Simulation summary

We ran DFT (PBEsol) on Fe7Mn [Pmmm] and found that its net magnetic moment μ is 1.95 μB per atom.